LiSr<sub>3</sub>IrO<sub>6</sub> (lithium strontium iridium oxide) (No. 15) was studied in DFT-r2SCAN, where its max. phonon frequency equals 689 cm-1, its phonon band centre equals 295 cm-1, its Debye temp. (from avg. phonon frequency) equals 565 K, its largest gap in the vibrational density of states (VDOS) equals 94 cm-1, its zero-point energy equals 54.8 meV per atom and its specific isochoric heat capacity c<sub>v</sub> at T = 298 K equals 0.406 J/(g K).
Within r2SCAN+rVV10, ZnIn<sub>2</sub>TeS<sub>3</sub> (No. 10) is found to have a max. phonon frequency of 362 cm-1, a frequency of the highest longitudinal optical (LO) mode at the Γ point of 361 cm-1, a phonon band centre of 173 cm-1, a Debye temp. (from avg. phonon frequency) of 332 K, a largest gap in the vibrational density of states (VDOS) of 24 cm-1 and a zero-point energy of 32.2 meV per atom.
Within DFT-r2SCAN, CaLaGa<sub>3</sub>S<sub>7</sub> (calcium lanthanum gallium sulfide) (No. 4) is found to have a max. phonon frequency of 437 cm-1, a frequency of the highest longitudinal optical (LO) mode at the Γ point of 432 cm-1, a phonon band centre of 207 cm-1, a Debye temp. (from avg. phonon frequency) of 397 K, a largest gap in the vibrational density of states (VDOS) of 38 cm-1 and a zero-point energy of 38.5 meV per atom.
Within DFT-r2SCAN, Tb<sub>3</sub>Mn<sub>2</sub>C<sub>6</sub> (terbium manganese carbide) (No. 176) is found to have a max. phonon frequency of 1360 cm-1, a phonon band centre of 404 cm-1, a Debye temp. (from avg. phonon frequency) of 774 K, a largest gap in the vibrational density of states (VDOS) of 685 cm-1, a zero-point energy of 75.1 meV per atom and a specific isochoric heat capacity c<sub>v</sub> at T = 298 K of 0.308 J/(g K).
Within DFT-r2SCAN, BaHgO<sub>2</sub> (barium mercury oxide) (No. 166) is found to have a max. phonon frequency of 708 cm-1, a frequency of the highest longitudinal optical (LO) mode at the Γ point of 707 cm-1, a phonon band centre of 222 cm-1, a Debye temp. (from avg. phonon frequency) of 426 K, a largest gap in the vibrational density of states (VDOS) of 279 cm-1 and a zero-point energy of 41.3 meV per atom.
Within DFT-r2SCAN, half-Heusler ThNiSn is found to have a max. phonon frequency of 165 cm-1, a frequency of the highest longitudinal optical (LO) mode at the Γ point of 160 cm-1, a phonon band centre of 122 cm-1, a Debye temp. (from avg. phonon frequency) of 233 K, a largest gap in the vibrational density of states (VDOS) of 0 cm-1 and a zero-point energy of 22.6 meV per atom.
Within DFT-r2SCAN, EuOs<sub>2</sub>P<sub>2</sub> (europium osmium phosphide) (No. 139) is found to have a max. phonon frequency of 417 cm-1, a phonon band centre of 208 cm-1, a Debye temp. (from avg. phonon frequency) of 399 K, a largest gap in the vibrational density of states (VDOS) of 133 cm-1, a zero-point energy of 38.7 meV per atom and a specific isochoric heat capacity c<sub>v</sub> at T = 298 K of 0.188 J/(g K).
MnBAsO (No. 26) was studied in DFT-r2SCAN (remark: has imaginary modes; may be too low, without LO-TO splitting), where its max. phonon frequency equals 1179 cm-1.
Within r2SCAN+rVV10, BaY<sub>2</sub>S<sub>4</sub> (barium yttrium sulfide) (No. 63) is found to have a max. phonon frequency of 365 cm-1, a frequency of the highest longitudinal optical (LO) mode at the Γ point of 365 cm-1, a phonon band centre of 181 cm-1, a Debye temp. (from avg. phonon frequency) of 348 K, a largest gap in the vibrational density of states (VDOS) of 0 cm-1 and a zero-point energy of 33.7 meV per atom.
orthorhombic Ag2HgSnTe2Se2 (Fmm2) was studied in r2SCAN+rVV10 (remark: has imaginary modes; may be too low, without LO-TO splitting), where its max. phonon frequency equals 216 cm-1.
Within r2SCAN+U, ZrV<sub>3</sub>O<sub>9</sub> (zirconium vanadium oxide) (No. 9) is found to have a max. phonon frequency of 1020 cm-1, a phonon band centre of 384 cm-1, a Debye temp. (from avg. phonon frequency) of 736 K, a largest gap in the vibrational density of states (VDOS) of 167 cm-1, a zero-point energy of 71.4 meV per atom and a specific isochoric heat capacity c<sub>v</sub> at T = 298 K of 0.617 J/(g K).
anti-NiAs-type rhodium monoboride was studied in DFT-r2SCAN, where its max. phonon frequency equals 669 cm-1, its phonon band centre equals 331 cm-1, its Debye temp. (from avg. phonon frequency) equals 634 K, its largest gap in the vibrational density of states (VDOS) equals 0 cm-1, its zero-point energy equals 61.5 meV per atom and its specific isochoric heat capacity c<sub>v</sub> at T = 298 K equals 0.348 J/(g K).
Within r2SCAN+U, BaMnF5 (P212121) is found to have a max. phonon frequency of 655 cm-1, a frequency of the highest longitudinal optical (LO) mode at the Γ point of 655 cm-1, a phonon band centre of 254 cm-1, a Debye temp. (from avg. phonon frequency) of 487 K, a largest gap in the vibrational density of states (VDOS) of 96 cm-1 and a zero-point energy of 47.2 meV per atom.
BaAg2F8 (I-4) was studied in DFT-r2SCAN, where its max. phonon frequency equals 642 cm-1, its frequency of the highest longitudinal optical (LO) mode at the Γ point equals 637 cm-1, its phonon band centre equals 249 cm-1, its Debye temp. (from avg. phonon frequency) equals 477 K, its largest gap in the vibrational density of states (VDOS) equals 191 cm-1 and its zero-point energy equals 46.2 meV per atom.
BaMnIrO6 (P312) was studied in r2SCAN+U, where its max. phonon frequency equals 715 cm-1, its phonon band centre equals 365 cm-1, its Debye temp. (from avg. phonon frequency) equals 701 K, its largest gap in the vibrational density of states (VDOS) equals 97 cm-1, its zero-point energy equals 67.9 meV per atom and its specific isochoric heat capacity c<sub>v</sub> at T = 298 K equals 0.351 J/(g K).
Ca<sub>2</sub>Rh intermetallic (No. 225) was studied in DFT-r2SCAN, where its max. phonon frequency equals 230 cm-1, its phonon band centre equals 124 cm-1, its Debye temp. (from avg. phonon frequency) equals 238 K, its largest gap in the vibrational density of states (VDOS) equals 0 cm-1, its zero-point energy equals 23.1 meV per atom and its specific isochoric heat capacity c<sub>v</sub> at T = 298 K equals 0.395 J/(g K).
Within DFT-r2SCAN, bismuth iridate (Bi<sub>2</sub>Ir<sub>2</sub>O<sub>7</sub>) (No. 227) (remark: has imaginary modes; may be too low, without LO-TO splitting) is found to have a max. phonon frequency of 656 cm-1.
Within DFT-r2SCAN, Sr2MnN3 (Cmce) is found to have a max. phonon frequency of 900 cm-1, a frequency of the highest longitudinal optical (LO) mode at the Γ point of 900 cm-1, a phonon band centre of 321 cm-1, a Debye temp. (from avg. phonon frequency) of 617 K, a largest gap in the vibrational density of states (VDOS) of 165 cm-1 and a zero-point energy of 59.8 meV per atom.
Sr3Si2As4 (C2/c) was studied in r2SCAN+rVV10, where its max. phonon frequency equals 476 cm-1, its frequency of the highest longitudinal optical (LO) mode at the Γ point equals 476 cm-1, its phonon band centre equals 175 cm-1, its Debye temp. (from avg. phonon frequency) equals 336 K, its largest gap in the vibrational density of states (VDOS) equals 69 cm-1 and its zero-point energy equals 32.5 meV per atom.
Within r2SCAN+rVV10, InAsS (No. 11) (remark: may be too low, without LO-TO splitting) is found to have a max. phonon frequency of 296 cm-1.
Within r2SCAN+rVV10, Ba<sub>6</sub>Te<sub>5</sub>Se (No. 12) is found to have a max. phonon frequency of 147 cm-1, a frequency of the highest longitudinal optical (LO) mode at the Γ point of 147 cm-1, a phonon band centre of 84 cm-1, a Debye temp. (from avg. phonon frequency) of 161 K, a largest gap in the vibrational density of states (VDOS) of 0 cm-1 and a zero-point energy of 15.6 meV per atom.
barium hypomanganate (Ba<sub>3</sub>Mn<sub>2</sub>O<sub>8</sub>) (No. 166) was studied in r2SCAN+U, where its max. phonon frequency equals 894 cm-1, its frequency of the highest longitudinal optical (LO) mode at the Γ point equals 889 cm-1, its phonon band centre equals 317 cm-1, its Debye temp. (from avg. phonon frequency) equals 608 K, its largest gap in the vibrational density of states (VDOS) equals 350 cm-1 and its zero-point energy equals 59.0 meV per atom.
Within DFT-r2SCAN, Sr<sub>5</sub>Sn<sub>3</sub> intermetallic (No. 140) (remark: may be too low, without LO-TO splitting) is found to have a max. phonon frequency of 167 cm-1.
Within r2SCAN+rVV10, Sb<sub>2</sub>Si<sub>3</sub>O<sub>9</sub> (No. 176) is found to have a max. phonon frequency of 1126 cm-1, a frequency of the highest longitudinal optical (LO) mode at the Γ point of 1126 cm-1, a phonon band centre of 471 cm-1, a Debye temp. (from avg. phonon frequency) of 903 K, a largest gap in the vibrational density of states (VDOS) of 150 cm-1 and a zero-point energy of 87.5 meV per atom.